Calculated properties

HSE predicts that W on Hf's site next to a vacancy of O in monoclinic HfO2 in P21/c (on the O site with 3 Hf neighbours at a mean 2.08 Å, net spin 2 μB at charge +2 and 1 μB at charge +1, in a metastable form at charge +2 and +1) has a (+2/+1) double donor level above the valence band of 3.40 eV and a (+2/+1) double donor level below the conduction band of 2.32 eV. transition-state theory on rev-vdW-DF2//r²SCAN+rVV10 gives the etch step (*O)3SiF + HCl(g) + NH3(g) → (*O)2SiClF + *OH + NH3(g) (HCl breaking the Si-O back bond, with NH3 as the proton's relay) on a-SiO2 with 4.1 surface OH sites per nm² (at the Si that starts bonded to F at 1.58, O at 1.60, O at 1.61 and O at 1.63 Å, whose 1.63 Å bond breaks, 1.45 nm² cell) (remark: r2SCAN+rVV10 missed its lab check on barriers; a higher saddle may lie on the way; a proton is already shared or passed in the adsorbed state; one patch of a glass that a learned potential made; one site of one small amorphous model; the reference surface relaxed to a lower form; the saddle covers only a later part of the step; the surface is metastable, as it has a lower form) a log₁₀ of the surface reaction rate constant k (s⁻¹) from the adsorbed state at 25 °C of -9.9, a log₁₀ of the surface reaction rate constant k (s⁻¹) from the adsorbed state at 250 °C of -0.2 and a log₁₀ of the surface reaction rate constant k (s⁻¹) from the adsorbed state at 600 °C of 5.0.